Computed values

At the r²SCAN+U level, the strontium chromium oxide SrCrO2 (space group P4/mmm, No. 123) shows a calculated least direct gap of 1.62 eV and a calculated band gap with spin-orbit coupling of 1.05 eV.
According to HSE06 hybrid DFT, the lithium yttrium vanadium oxide LiYVO4 (space group Cmcm, No. 63) has a calculated least direct gap of 2.99 eV.
According to r²SCAN+rVV10, the cobalt manganese sulfide CoMn2S3 (space group I-42d, No. 122) has a calculated least direct gap of 0.99 eV.
At the HSE06 hybrid DFT level, Li2SiF6 (space group P321, No. 150) shows a calculated least direct gap of 11.03 eV.
According to HSE06 hybrid DFT, ordered Cs0.75Rb0.25Ge0.25Si0.75 (space group P-43n, No. 218) has a calculated least direct gap of 1.99 eV.
At the HSE06 hybrid DFT level, BaV2O2F8 (space group P-1, No. 2) shows a calculated least direct gap of 5.65 eV, a density of 2.25 g/cm³ and an energy above competing phases of -39 meV/atom.
According to HSE06 hybrid DFT, TiTaO3F3 (space group R3, No. 146) has a calculated least direct gap of 4.45 eV.
At the r2SCAN meta-GGA level, CaPtOF2 (space group Ama2, No. 40) shows a calculated least direct gap of 2.36 eV.